[r2SCAN+rVV10] InGaS2 [R3m, #160]: mass per unit volume = 4.33 g/cm3, formation energy ΔE_cp relative to the most competing phases = 44 meV/atom, atomization energy per atom = 3.65 eV/atom
[r2SCAN] Y2NiGa3 [P3m1, #156]: spectral bandwidth of optical hyperbolicity = 0.00 eV, chroma = 9, lightness L* = 80, a* (CIE 1976 L*a*b*) = 0.00, colour coordinate b* = 9, lowest plasma energy ħω_p over all polarisations = 2.75 eV